Simulation summary

Ba2ScAg3Bi4 in P-4m2 by r2SCAN+rVV10 => principal component of the electric field gradient at the barium site -0.48 ×10²¹ V/m², barium electric field gradient (EFG) asymmetry parameter 0.37, size of the Ba NMR quadrupolar coupling C$_{Q}$ 2.72 MHz, max. NQR freq. (Ba) 1.39 MHz, principal component of the electric field gradient at the scandium site -0.07 ×10²¹ V/m², scandium electric field gradient (EFG) asymmetry parameter 0.00
CuSn2 in Pnma by DFT (r2SCAN) => principal component of the electric field gradient at the copper site -1.92 ×10²¹ V/m², copper electric field gradient (EFG) asymmetry parameter 0.41, size of the Cu NMR quadrupolar coupling C$_{Q}$ 10.2 MHz, max. NQR freq. (Cu) 5.26 MHz